DFT results

- SiO2 (amorphous, densified), one Cl2 molecule: transition-state theory on r2SCAN+rVV10 (remark: not checked against measurements; the glass is a bond-switching model; for the intact gas, which may also react with the glass; uncertain by an order of magnitude or more; a real film may be far more permeable; in some cells a lower path may be missing) base-10 logarithm of the dilute-gas permeability P in mol/(m s Pa) at 25 °C, median across 5 cells -72.5, base-10 logarithm of the dilute-gas permeability P in mol/(m s Pa) at 200 °C, median across 5 cells -51.8, base-10 logarithm of the dilute-gas permeability P in mol/(m s Pa) at 400 °C, median across 5 cells -41.3, base-10 logarithm of the dilute-gas permeability P in mol/(m s Pa) at 900 °C, median across 5 cells -30.6
- OSG (SiCOH) with two methyl groups per three Si atoms (modeled as Si27C18O45H54), one NH3 molecule, at the limiting aperture of a single model cell, centered 1.89 Å from the closest atom of the undeformed glass, with a nearest contact of 1.87 Å from diffusant H to network H: transition-state theory on r2SCAN+rVV10 (remark: not checked against measurements; the glass is a bond-switching model; a lower path may be missing; uncertain by an order of magnitude or more; a real film may be far more permeable) decimal logarithm of the permeability P (mol m⁻¹ s⁻¹ Pa⁻¹) of that simulation cell in the dilute-gas limit at 25 °C -23.2, decimal logarithm of the permeability P (mol m⁻¹ s⁻¹ Pa⁻¹) of that simulation cell in the dilute-gas limit at 200 °C -20.3, decimal logarithm of the permeability P (mol m⁻¹ s⁻¹ Pa⁻¹) of that simulation cell in the dilute-gas limit at 400 °C -18.7